HSE06 hybrid DFT gives the boron-nitrogen pair (B_{Al}–N_{i}) in wurtzite AlN (charge 0, spin 1/2, about Cs symmetry, nucleus: N with 1 N at 1.36 Å, 1 B at 1.51 Å and 3 Al at 2.07 to 2.29 Å, part of the defect and with the most spin) a ¹⁴N isotropic hyperfine coupling constant of 23.8 MHz, a nitrogen-14 anisotropic hyperfine parameter (A∥ − a)/2 of 31.4 MHz, a ¹⁴N quadrupole coupling constant e²qQ/h of -4.79 MHz, a quadrupole asymmetry parameter of 0.21, a spin density integrated over the atom's Voronoi cell of 0.580 electrons and an atomic s spin population ρs (PAW sphere) of 0.016 electrons.